Computed values

| formula | space group | case | theory | result | observed |
|---|---|---|---|---|---|
| RuLa3N5 | Pnma | - | r2SCAN+rVV10 | density 6.79 g/cm³; cohesive energy 5.86 eV/atom | - |
| Ta2Sn2O7 | P1 | nonmagnetic calculation | r²SCAN | density 7.71 g/cm³; cohesive energy 6.26 eV/atom | Ta2Sn2O7 (sukulaite, Fd-3m): density = 8.33 g/cm³ (synthetic) |
| RuVLiSi | F-43m | - | r²SCAN | density 6.30 g/cm³; energy above competing phases 9 meV/atom; cohesive energy 4.84 eV/atom | - |
| Pd2MgLa | Fm-3m | - | r²SCAN | density 7.37 g/cm³; energy above competing phases 126 meV/atom; cohesive energy 4.12 eV/atom; states at Fermi level 0.52 per eV per atom | - |
| W4VGd3Na2O20 | I-4 | - | r²SCAN | density 7.05 g/cm³; energy above competing phases 23 meV/atom; cohesive energy 6.39 eV/atom | - |
| Zn4CdS5 | R3m | - | r²SCAN | density 4.30 g/cm³; energy above competing phases 21 meV/atom; cohesive energy 3.08 eV/atom | - |
| ScYSbSe | R3m | - | r²SCAN | density 5.59 g/cm³; energy above competing phases 48 meV/atom; cohesive energy 4.88 eV/atom; states at Fermi level 0.43 per eV per atom | - |
| Al2Zn2SrGe2 | R-3m | - | r²SCAN | density 4.92 g/cm³; energy above competing phases 223 meV/atom; cohesive energy 2.95 eV/atom; states at Fermi level 0.27 per eV per atom | - |
| CaPr3Ni4 | P-6m2 | - | r²SCAN | density 5.73 g/cm³; energy above competing phases 0 meV/atom; states at Fermi level 0.72 per eV per atom | - |
| AlTe | R3m | - | r2SCAN+rVV10 | density 4.09 g/cm³; energy above competing phases 3 meV/atom; cohesive energy 3.55 eV/atom | - |
| HfScCN | P4/mmm | - | r²SCAN | density 8.65 g/cm³; energy above competing phases 42 meV/atom; cohesive energy 7.31 eV/atom; states at Fermi level 0.06 per eV per atom | - |
| rock-salt KH | - | - | r²SCAN | density 1.47 g/cm³; energy above competing phases -90 meV/atom; cohesive energy 1.88 eV/atom | density = 1.43 g/cm³ (B1), cohesive energy = 88 kcal/mol (atomization energy per formula unit) |
| Cd4MgGe2Te4Se3 | P3m1 | - | r²SCAN | density 5.43 g/cm³; energy above competing phases 45 meV/atom; cohesive energy 2.74 eV/atom | - |
| In3Cs2 | I4/mmm | - | r²SCAN | density 4.98 g/cm³; energy above competing phases -16 meV/atom; cohesive energy 2.02 eV/atom; states at Fermi level 0.03 per eV per atom | - |
| Na3LiPd2H12 | P-4m2 | - | r2SCAN+rVV10 | density 2.81 g/cm³; energy above competing phases 24 meV/atom; cohesive energy 2.57 eV/atom | - |
| C11b MoGe2 | - | - | r²SCAN | density 8.88 g/cm³; energy above competing phases 47 meV/atom; cohesive energy 4.56 eV/atom; states at Fermi level 0.12 per eV per atom | density = 8.91 g/cm³ (β, MoSi2 type, calculated from X-ray cell) |
| CaCdO2 | R-3m | - | r2SCAN+rVV10 | density 5.81 g/cm³; energy above competing phases 0 meV/atom; cohesive energy 4.62 eV/atom | - |
| V2ThSrO8 | P21/c | - | r2SCAN+U | density 5.72 g/cm³; energy above competing phases 9 meV/atom | - |
| ZnThSbN | P4/nmm | - | r²SCAN | density 8.48 g/cm³; energy above competing phases -68 meV/atom; cohesive energy 4.85 eV/atom | - |
| Ga4CdON4 | P3m1 | nonmagnetic calculation | r²SCAN | density 6.33 g/cm³; cohesive energy 4.15 eV/atom | - |
| YCuC | P42/mmc | - | MS2 | density 5.80 g/cm³; states at Fermi level 0.14 per eV per atom | - |
| InGeTe2 | P21/c | - | r2SCAN+rVV10 | density 5.46 g/cm³; energy above competing phases 193 meV/atom; cohesive energy 3.02 eV/atom; states at Fermi level 0.05 per eV per atom | - |
| Mo2SnO8 | P21/c | - | vdW-DF3-opt2 | density 5.41 g/cm³; energy above competing phases 48 meV/atom | - |
| Co4FeTiSi2 | P4/mmm | - | r²SCAN | density 7.25 g/cm³; energy above competing phases 15 meV/atom; cohesive energy 5.23 eV/atom; states at Fermi level 0.15 per eV per atom | - |